First-principles data

Crystal	System	Method	Remark	Ionization potential [eV]
ordered In0.5Ga0.5Te	freestanding sheet, bilayer, 180° twist, Te on top of Ga	PBE+D3(BJ)	doubtful	4.9
HfSSe	sheet, two layers, turned 180°, S over S	PBE+D3(BJ)	-	5.7
indium monosulfide (InS)	freestanding sheet, untwisted bilayer, S facing a hollow of the other layer	PBE+D3(BJ)	-	6.1
Sb2Se2Te	freestanding sheet, two monolayers in the same orientation, selenium above selenium	DFT-LDA	-	5.4
Bi2Se2Te	freestanding sheet, bilayer, 0° twist, Se atop Te	r2SCAN meta-GGA	-	5.8
SnSiCS	sheet, two layers, parallel, Sn over Sn	DFT-LDA	doubtful	3.7
BiSbTe3	freestanding sheet, double layer, interlayer rotation 180°, Te–Te eclipsed across the interface	PBEsol+D3(BJ)	doubtful	4.9
PtSSe	freestanding sheet, double layer, interlayer rotation 180°, Se–Se eclipsed across the interface	HSE06 hybrid DFT	doubtful	6.4
PtS2	sheet, two layers, turned 180°, S over a deeper S	r2SCAN meta-GGA	doubtful	5.9
Sb2SnTe4	freestanding sheet	HSE06@PBE	-	4.9
ordered In0.5Ga0.5Se	freestanding sheet, double layer, interlayer rotation 180°, Se–Se eclipsed across the interface	DFT-LDA	doubtful	6.0
GeBi2SeTe3	sheet	DFT-LDA	doubtful	4.9